Calculated properties

GaAuSTe (space group P3m1, #156) by rev-vdW-DF2 -> average DOS within approximately ±0.2 eV of the Fermi level 0.418 states/eV per atom
rock-salt mercury selenide (space group Fm3̄m, #225) by HSE12s -> average DOS within approximately ±0.2 eV of the Fermi level 0.389 states/eV per atom, mean Fermi velocity ⟨v_F⟩ 6.517 10⁵ m/s